Simulation summary

K2SiTe3 (Cmc21) by r2SCAN+rVV10 → magnetic moment per atom 0.0 μB/atom
tetragonal AgGaGeSe₄ (I4̄) by r2SCAN+rVV10 → magnetic moment per atom 0.0 μB/atom
NaBa2N (P-3m1) by r2SCAN → magnetic moment per atom 0.0 μB/atom
orthorhombic Pb₃O₂(CO₃) (Pna2₁) by r2SCAN+rVV10 → formation energy -1.4 eV atom⁻¹ [experimental value: Pb3O2(CO3) (Pnma): formation enthalpy -1142 kJ/mol (298 K)]